| crystal | system | method | remark | log10 of net reaction events per site per second at 150 °C, disregarding competing reactions | log10 of net reaction events per site per second at 250 °C, disregarding competing reactions | log10 of net reaction events per site per second at 350 °C, disregarding competing reactions |
|---|---|---|---|---|---|---|
| clean (110) surface of tungsten | reaction Mo(cht)(CO)3 → Mo(cht)(CO)2* + CO* (Mo(cht)(CO)3 = tricarbonyl(cycloheptatriene)molybdenum) at a full inhibitor layer of 3-hexyne (bound by hexyne → C6H9* + ½ H2; 3.4 per nm²), at a gas pressure of 10 Pa, in a 1.48 nm² simulation cell | transition-state theory on optB88-vdW//r2SCAN+rVV10 | not checked against measurements; a product has no bond to the surface, and might desorb; an unconfirmed saddle; the product can fall back, so it assumes a further step that takes 1 s; with estimated vibrations | -26.8 | -25.2 | -24.1 |
| a-Al2O3 slab with 7.2 surface OH per nm² | reaction O-H* + Mo(NMe2)4 → O-Mo(NMe2)3* + HNMe2 (Mo(NMe2)4 = tetrakis(dimethylamido)molybdenum) at a full inhibitor layer of aniline (bound by aniline + OH* → C6H6N* + H2O; 4.5 per nm²), less one molecule per cell,, at a gas pressure of 10 Pa, in a 1.11 nm² simulation cell | transition-state theory on r2SCAN+rVV10 | not checked against measurements; from a constrained structure, not a true saddle; one patch of a glass that a learned potential made; the final products' energy is unknown; the slab has a lower form; with estimated vibrations | -55.1 | -45.6 | -39.1 |